First-principles data

Task: estimate the r2SCAN meta-GGA result for the Ni 2p photoelectron line of cubic NiCu₃ (Pm-3m) (reference: NiAl, in space group 221).
Answer: binding energy relative to the Fermi level 851.69 eV, core-level binding energy shift -1.11 eV, initial-state core-level shift -0.89 eV and relaxation contribution to the binding energy shift -0.22 eV

Task: estimate the HSE06 hybrid DFT result for the C 1s core level of tetragonal YC2 (I4/mmm).
Answer: binding energy relative to the Fermi level 282.74 eV

Task: estimate the r2SCAN meta-GGA result for the Te 3d photoelectron line of 1T'-tantalum ditelluride (reference: NiTe2, in space group 164).
Answer: binding energy relative to the Fermi level 572.37 eV, core-level binding energy shift -0.25 eV, initial-state core-level shift -0.71 eV and relaxation contribution to the binding energy shift 0.46 eV

Q: What does r2SCAN meta-GGA give for the Hg 4f photoelectron line of tetragonal Hg₄TeSe₂S (I-42m) (reference: mercury, in space group 166)?
A: The binding energy relative to the Fermi level is 99.52 eV, the core-level binding energy shift is -0.38 eV, the initial-state core-level shift is -0.71 eV and the relaxation contribution to the binding energy shift is 0.32 eV.

Task: estimate the r2SCAN+U result for the O 1s core level of Sr2MoO4 (Immm) (remark: The crystal has few states at the Fermi level, so the lifted electron may raise that level in the supercell, and the energy with it. In r2SCAN such crystals' lines lay up to 0.8 eV above those with the electron taken out).
Answer: binding energy relative to the Fermi level 529.24 eV

Q: What does r2SCAN meta-GGA give for the O 1s core level of Bi3Ru3O11 (Pn-3) (reference: IrO2, in space group 136)?
A: The binding energy relative to the Fermi level is 528.97 eV, the core-level binding energy shift is -1.03 eV, the initial-state core-level shift is -1.10 eV and the relaxation contribution to the binding energy shift is 0.07 eV.

Q: What does r2SCAN meta-GGA give for the Ti 2p photoelectron line of orthorhombic Ti₂Ge₃Si (Pmma) (reference: titanium, in space group 194)?
A: The binding energy relative to the Fermi level is 454.26 eV, the core-level binding energy shift is 0.46 eV, the initial-state core-level shift is 0.44 eV and the relaxation contribution to the binding energy shift is 0.01 eV.

Q: What does r2SCAN meta-GGA give for the W 4f core level of CrW3S8 (P-6m2) (reference: tungsten, in space group 229)?
A: The binding energy relative to the Fermi level is 32.09 eV, the core-level binding energy shift is 0.69 eV, the initial-state core-level shift is 0.42 eV and the relaxation contribution to the binding energy shift is 0.27 eV.

Task: estimate the r2SCAN meta-GGA result for the P 2p photoelectron line of orthorhombic Zr₂AsPS₂ (Imm2) (reference: CoP, in space group 62).
Answer: binding energy relative to the Fermi level 127.82 eV, core-level binding energy shift -1.68 eV, initial-state core-level shift -1.80 eV and relaxation contribution to the binding energy shift 0.12 eV

Task: estimate the r2SCAN meta-GGA result for the Sn 3d photoelectron line of cubic antiperovskite Ba₃SnO (reference: white tin, in space group 141).
Answer: binding energy relative to the Fermi level 484.00 eV, core-level binding energy shift -0.90 eV, initial-state core-level shift -1.23 eV and relaxation contribution to the binding energy shift 0.32 eV

Q: What does r2SCAN meta-GGA give for the Ir 4f core level of Y3Ir2Ge3 (Cmcm) (reference: iridium, in space group 225)?
A: The binding energy relative to the Fermi level is 59.79 eV, the core-level binding energy shift is -1.01 eV, the initial-state core-level shift is -1.26 eV and the relaxation contribution to the binding energy shift is 0.25 eV.

Task: estimate the HSE06 hybrid DFT result for the Ru 3d5/2 core level of PrRu4Sb12 (Im-3).
Answer: binding energy relative to the Fermi level 277.16 eV

Task: estimate the r2SCAN meta-GGA result for the Ge 3d core level of Zr5Ge3 (P63/mcm) (reference: germanium, in space group 227).
Answer: binding energy relative to the Fermi level 28.32 eV, core-level binding energy shift -1.04 eV, initial-state core-level shift -0.84 eV and relaxation contribution to the binding energy shift -0.20 eV

Q: What does r2SCAN meta-GGA give for the Hg 4f core level of Hg3CdTe4 (P-43m) (reference: mercury, in space group 166)?
A: The binding energy relative to the Fermi level is 99.75 eV, the core-level binding energy shift is -0.15 eV, the initial-state core-level shift is -0.38 eV and the relaxation contribution to the binding energy shift is 0.23 eV.

Task: estimate the HSE06 hybrid DFT result for the Zr 3d5/2 photoelectron line of B1 zirconium monocarbide (remark: The crystal has few states at the Fermi level, so the lifted electron may raise that level in the supercell, and the energy with it. In r2SCAN such crystals' lines lay up to 0.8 eV above those with the electron taken out).
Answer: binding energy relative to the Fermi level 177.95 eV

Task: estimate the r2SCAN meta-GGA result for the Si 2p photoelectron line of monoclinic Ni₄Ge₃Si (P2₁/m) (reference: silicon, in space group 227).
Answer: binding energy relative to the Fermi level 99.22 eV, core-level binding energy shift 0.43 eV, initial-state core-level shift 0.83 eV and relaxation contribution to the binding energy shift -0.40 eV

Task: estimate the r2SCAN meta-GGA result for the Cu 2p photoelectron line of thiospinel CuV₂S₄ (reference: copper, in space group 225).
Answer: binding energy relative to the Fermi level 932.11 eV, core-level binding energy shift -0.59 eV, initial-state core-level shift -0.52 eV and relaxation contribution to the binding energy shift -0.06 eV

Task: estimate the r2SCAN meta-GGA result for the Cd 3d photoelectron line of chalcopyrite cadmium tin arsenide (reference: cadmium, in space group 194).
Answer: binding energy relative to the Fermi level 404.50 eV, core-level binding energy shift -0.70 eV, initial-state core-level shift -1.10 eV and relaxation contribution to the binding energy shift 0.40 eV

Q: What does r2SCAN meta-GGA give for the Ge 3d core level of ScGe2 (Cmcm) (reference: germanium, in space group 227)?
A: The binding energy relative to the Fermi level is 28.52 eV, the core-level binding energy shift is -0.84 eV, the initial-state core-level shift is -0.47 eV and the relaxation contribution to the binding energy shift is -0.37 eV.

Task: estimate the r2SCAN meta-GGA result for the Sn 3d core level of PdSn (Pnma) (reference: white tin, in space group 141).
Answer: binding energy relative to the Fermi level 485.10 eV, core-level binding energy shift 0.20 eV, initial-state core-level shift 0.06 eV and relaxation contribution to the binding energy shift 0.15 eV

Q: What does HSE06 hybrid DFT give for the Ce 3d5/2 photoelectron line of cubic Ce₃Tl (Pm-3m)?
A: The binding energy relative to the Fermi level is 872.54 eV.

Q: What does r2SCAN meta-GGA give for the Zr 3d photoelectron line of tetragonal Zr₃Te (I-4) (reference: zirconium, in space group 194)?
A: The binding energy relative to the Fermi level is 178.91 eV, the core-level binding energy shift is 0.11 eV, the initial-state core-level shift is 0.14 eV and the relaxation contribution to the binding energy shift is -0.03 eV.

Q: What does r2SCAN meta-GGA give for the B 1s core level of AlB2 (P6/mmm) (reference: ZrB2, in space group 191)?
A: The binding energy relative to the Fermi level is 187.97 eV, the core-level binding energy shift is 0.07 eV, the initial-state core-level shift is 0.13 eV and the relaxation contribution to the binding energy shift is -0.05 eV.

Task: estimate the r2SCAN meta-GGA result for the Y 3d core level of Y2C electride (R-3m) (reference: yttrium, in space group 194).
Answer: binding energy relative to the Fermi level 155.53 eV, core-level binding energy shift -0.27 eV, initial-state core-level shift -0.66 eV and relaxation contribution to the binding energy shift 0.39 eV